## a-SiO2/a-HfO2 interface with Ca–Al oxide interlayer (cation ratio 75:25)
DFT (r2SCAN) results
remark: a learned potential made the glass
V_t shift: -0.668 V
extra thickness: 2.00 Å
energy relative to the crystalline oxide, normalised per cation: -0.529 eV

## a-SiO2/BiO_x/a-HfO2
DFT (r2SCAN) results
remark: a learned potential made the glass
V_t shift: -0.673 V
extra thickness: 3.15 Å
energy relative to the crystalline oxide, normalised per cation: -0.387 eV

## amorphous SiO2/HfO2 with an oxide layer of 75% Nb and 25% Be
DFT (r2SCAN) results
remark: a learned potential made the glass
V_t shift: -0.161 V
extra thickness: 2.82 Å
energy relative to the crystalline oxide, normalised per cation: 0.169 eV

## a-SiO2/a-HfO2 interface with Gd–Mg oxide interlayer (cation ratio 50:50)
DFT (r2SCAN) results
remark: a learned potential made the glass
V_t shift: -0.259 V
extra thickness: 2.07 Å
energy relative to the crystalline oxide, normalised per cation: -0.044 eV

## amorphous SiO2/HfO2 with an oxide layer of 75% Rb and 25% Ta
DFT (r2SCAN) results
remark: a learned potential made the glass
V_t shift: -1.51 V
extra thickness: 3.03 Å
energy relative to the crystalline oxide, normalised per cation: -1.53 eV

## amorphous SiO2/HfO2 with an oxide layer of 50% Al and 50% Lu
DFT (r2SCAN) results
remark: a learned potential made the glass
V_t shift: -0.135 V
extra thickness: 2.16 Å
energy relative to the crystalline oxide, normalised per cation: 0.262 eV

## a-SiO2/ScO_x/a-HfO2
DFT (r2SCAN) results
remark: a learned potential made the glass
V_t shift: -0.062 V
extra thickness: 2.12 Å
energy relative to the crystalline oxide, normalised per cation: 0.262 eV

## a-SiO2/a-HfO2 interface with Dy–Ce oxide interlayer (cation ratio 75:25)
DFT (r2SCAN) results
remark: a learned potential made the glass
V_t shift: -0.515 V
extra thickness: 2.62 Å
energy relative to the crystalline oxide, normalised per cation: 0.110 eV

## a-SiO2/a-HfO2 interface with Nb–Ca oxide interlayer (cation ratio 75:25)
DFT (r2SCAN) results
remark: a learned potential made the glass
V_t shift: -0.289 V
extra thickness: 3.05 Å
energy relative to the crystalline oxide, normalised per cation: -0.286 eV

## a-SiO2/a-HfO2 interface with La–Gd oxide interlayer (cation ratio 75:25)
DFT (r2SCAN) results
remark: a learned potential made the glass
V_t shift: -0.575 V
extra thickness: 2.85 Å
energy relative to the crystalline oxide, normalised per cation: -0.485 eV

## amorphous SiO2/HfO2 with an oxide layer of 50% B and 50% Ga
DFT (r2SCAN) results
remark: a learned potential made the glass
V_t shift: -0.056 V
extra thickness: 2.12 Å
energy relative to the crystalline oxide, normalised per cation: 0.214 eV

## amorphous SiO2/HfO2 with an oxide layer of 75% Sr and 25% Be
DFT (r2SCAN) results
remark: a learned potential made the glass
V_t shift: -0.960 V
extra thickness: 2.13 Å
energy relative to the crystalline oxide, normalised per cation: -0.859 eV